Compound	Space group	Case	Method	Remark	Result
3C-SiC	No. 216	carbon-site vacancy neighboring a nitrogen substitutional on carbon, 3C polytype, charge 0, spin 1/2, about Cs symmetry, nucleus: Si with 3 C at 1.87 to 1.92 Å and 1 Si at 2.64 Å, with the most spin, mean of 2 alike	r2SCAN on HSE06 geometries	the isotropic part lacks core polarization	²⁹Si isotropic hyperfine coupling constant -234 MHz; ²⁹Si dipolar hyperfine coupling T (A∥ = a_iso + 2T) -28.4 MHz
gas-phase reaction TiCp2(NMe2)2 → TiCp2(NMe2) + NMe2	-	-	a collision-limit estimate on ωB97M-V//PBE0-D3(BJ)	not checked against measurements	log10(k∞,max/s⁻¹) at 200 °C 2.9; log10(k∞,max/s⁻¹) at 300 °C 5.9; log10(k∞,max/s⁻¹) at 400 °C 8.0
Si-H cleavage reaction between F⁻(aq) and the Si(GeH3)F2-H cluster model of SiGe	-	3 further explicit waters, etchant at 1 mol/L, associative path	DLPNO-CCSD(T)/CBS//B3LYP-D4 plus ωB97M-V/SMD solvation	this method missed its lab check; the change with temperature is unreliable	per-bond log10 TST rate (rate in s⁻¹) for 1 M etchant at T = 80 °C -1.4
amorphous multicomponent oxide with In, Ga and Zn cations in a mole ratio of 1:3:2	-	O atom (neighbours Ga at 1.83 Å (which has 3 O), Ga at 1.86 Å (4 O), Zn at 1.94 Å (4 O); 3.04 Å from the defect) at an O vacancy (charge +1; the missing O was bonded to 3 Ga; nearest metals Ga at 1.9 Å, Ga at 1.9 Å, Ga at 2.1 Å, Ga at 3.5 Å and Ga at 3.6 Å)	LAK on r2SCAN geometries	a learned potential made the glass; this form is never the stable one in HSE06	s-projected atomic spin population (PAW sphere) 0.007 electrons; spin-up minus spin-down p occupancy of the atom's PAW sphere 0.054 electrons
tetragonal (P42/nmc) phase of ZrO2 doped with Mg on 3.12% of cation sites, with 1.56% of the O sites vacant for charge compensation	-	clamped to the polar phase's (111) plane at +1% biaxial strain, in its own lowest orientation, one quasi-random Zr31MgO63 cell	DFT (LDA)	not checked against measurements	average high-frequency dielectric constant ε∞ 5.47
cubic In2O3	-	chromium substitutional on indium, on the In site with 6 O neighbours at a mean 2.19 Å, net spin 2 μB at charge +1 and 3 μB at charge 0, in a metastable form at charge 0	HISS	-	mass-weighted atomic displacement between the relaxed +1 and 0 charge states 1.98 amu^½ Å; ΔR_max between charge states +1 and 0 0.20 Å
W at the Σ7 symmetric tilt grain boundary with [0001] tilt axis and (21-30) boundary plane in hcp Ru	-	most stable site, one solute atom per 0.61 nm²	DFT (r2SCAN)	-	distance between the tungsten solute and its closest ruthenium neighbor 2.60 Å; atoms-in-molecules (AIM) charge of the W solute atom 0.86 e; Hirshfeld spin moment of the W solute 0.00 μB; tungsten solute atomic volume from Voronoi analysis 14.5 Å3
interstitial Zn in amorphous Al2SiO5	-	charge +2, Fermi level at mid-gap, mean over cells' lowest sites	DD-PBE0 on r2SCAN geometries	not checked against measurements; a learned potential made the glass	dissolution energy with respect to a free Zn atom -1.67 eV
β-Si3N4	-	arsenic substitutional on nitrogen, on the N site with 3 Si neighbours at a mean 1.73 Å, net spin 0 μB at charge +2 and 1 μB at charge +1	HISS	one charge is never the lowest (negative U); other motions may carry the capture; such barriers missed their lab check, and real ones can be far lower	Marcus barrier for hole capture in charge state +1 0.02 eV
wz-CoO(0001) with 5.7 bridging OH nm⁻², as a model of the native oxide on cobalt	-	reaction C5H7O2* + H2O → Hacac + OH* at a full inhibitor layer of acetylacetone (enol) (bound by Hacac + OH* → C5H7O2* + H2O; 2.8 per nm²), 1.40 nm² cell	rev-vdW-DF2//r2SCAN+rVV10	r2SCAN+rVV10 missed its lab check on layers' densities and losses; a higher saddle may lie on the way; a lower path may exist; the saddle may be that of another motion; this method nearly closes the oxide's gap	energy of the transition state with respect to the separated reactants 0.51 eV
the gas-phase reaction Al(hfac)I2 → Al(hfac)I + I	-	hfac: hexafluoroacetylacetonate	a collision-limit estimate on PBE0-D3(BJ) with Lindemann falloff	not checked against measurements	upper bound on the rate constant as log10(k/s⁻¹), 300 °C, 100 Pa N2 -8.5
polar orthorhombic (Pca21) ZrO2 with Ba on 3.12% of the cation sites and compensating vacancies on 1.56% of the O sites	-	(111) film at 0% biaxial strain, one quasi-random Zr31BaO63 cell, single domain, axis 1 the long one and 3 along the polarization as counted from fluorite	DFT (LDA)	not checked against measurements	stiffness coefficient C44 84 GPa; stiffness coefficient C55 87 GPa; stiffness coefficient C66 117 GPa
pristine TiN (100) facet	-	surface Ti atom (bonded to 5 N, and to S of the adsorbate; 0.1 Å below the adsorbate-free surface's top heavy atom) beside intact adsorbed thiophene, coverage 0.86 per nm²	r2SCAN on r2SCAN+rVV10 geometries	-	ground-state q_Bader(Ti) 1.85 e; Bader charge on Ti in the core-hole state, including the charge of the hole 1.47 e
fluorite CeO2	-	magnesium in an interstitial position	hybrid DFT (HSE06)	this charge state isn't settled	d_min(Mg–O), q = +2 2.25 Å; d_min(Mg–O), q = +1 2.26 Å
N_O in amorphous In-Ga-Zn-O (In:Ga:Zn = 3:1:2)	-	at an O site originally bonded to Zn at 1.94 Å, Ga at 1.95 Å, Zn at 2.06 Å, In at 2.24 Å, Fermi level at the conduction band minimum, against ½N2 and ½O2	DFT (r2SCAN)	a learned potential made the glass; not checked against measurements, and a related check on crystals missed; a single hole may be bound too weakly; one site in one model; may include the glass's own relaxation	formation energy in charge state 0 4.46 eV
two-atom system of uncharged S and Ti in free space	-	lowest electronic state found, relative to the separate atoms	scalar-relativistic LDA	not checked against measurements	interaction energy at a separation of 1 Å 65.95 eV; interaction energy at a separation of 1.1 Å 40.54 eV; interaction energy at a separation of 1.2 Å 25.29 eV; interaction energy at a separation of 1.3 Å 14.52 eV; interaction energy at a separation of 1.4 Å 6.800 eV; interaction energy at a separation of 1.5 Å 1.638 eV
BaPt2Ga2	P21/c	r2SCAN structure, axes b < c < a	r2SCAN with spin–orbit coupling + Boltzmann transport with a constant mean free path	the same calculation in r2SCAN missed its lab check; a component's sign depends on the scattering that is assumed; so anisotropic that a polycrystal's value can lie far from the mean	direction-averaged initial slope dρ_H/dB of the ordinary Hall resistivity at 295 K (negative if electron-like) 4.81 ×10⁻¹⁰ m³/C
gaseous EtPO3H2	-	name: ethylphosphonic acid	ωB97X-D3(BJ)	-	bond length between C and H 1.100 Å; R_C–C 1.530 Å; bond length between C and P 1.789 Å; P-O bond length (min.) 1.469 Å; longest P–O bond length 1.603 Å; bond length between O and H 0.967 Å
Si(100)-(2×1), with one Cl on each dimer atom	-	surface Si atom (bonded to Cl and 2 Si, and to N of the adsorbate; 1.5 Å below the adsorbate-free surface's top heavy atom) beside reacted NF3 (split into N (on Si) and 3 × F (on Si)), coverage 0.85 per nm²	PBEsol ΔSCF on r2SCAN+rVV10 geometries	other products may be lower	Si 2p3/2 binding energy (referenced to the vacuum level of the adsorbate-free surface, calibrated to one measured line) 105.74 eV; Si 2p3/2 BE shift from the substrate signal 0.73 eV
gas-phase reaction RhH(PF3)4 → RhH(PF3)3 + PF3	-	-	ωB97M(2)//PBE0-D3(BJ)	not checked against measurements	heat of reaction, ΔH, at 298 K 139.5 kJ mol⁻¹
the gas-phase dissociation HiPr-amd → CH3CHNHC(CH3)NCH(CH3)2 + CH3	-	parent molecule: N,N'-diisopropylacetamidine	ωB97M-V//ωB97X-D3(BJ)	not checked against measurements	energy required to break the bond at T = 0 K 3.48 eV
CHOH* dissociation to CH* + OH* on TaSi2(10-12)-Si	-	-	r2SCAN+rVV10//rev-vdW-DF2	not checked against measurements; the surface itself rearranges	reaction energy E_rxn, non-interacting separate adsorbates -1.99 eV
amorphous multicomponent oxide with In, Ga and Zn cations in a mole ratio of 5:1:3	-	O atom (neighbours Ga at 1.87 Å (which has 4 O), Zn at 1.98 Å (4 O), In at 2.14 Å (5 O), Zn at 2.31 Å (4 O)), defect-free, quenched sample 4, 1 eV broadening, energy scale calibrated to ZnO's measured peak	r2SCAN with half a core hole	such values missed their lab check; a learned potential made the glass	rising-edge energy at 0.25 Mb in the O K-edge absorption spectrum 532.15 eV; center of gravity of the O K-edge absorption from 528 to 548 eV 538.67 eV; 1st peak energy in O K-XANES (of 2 peaks) 535.3 eV; energy position of oxygen K-edge XANES peak 2 of 2 543.0 eV
Si-terminated Mo3Si(110) with one Mo atom 0.6 Å below the surface replaced by O	-	O relaxes off the site	RPBE on rescaled rev-vdW-DF2 geometries	the same calculation in rev-vdW-DF2 missed its lab check on pure metals; metastable, as the impurity lies lower away from the site	substitution energy of O for Mo (O referenced to gas-phase H2O minus H2, Mo to solid Mo) 2.29 eV; E_segr from a like site at 4.1 Å depth to this site (negative if exothermic) -0.90 eV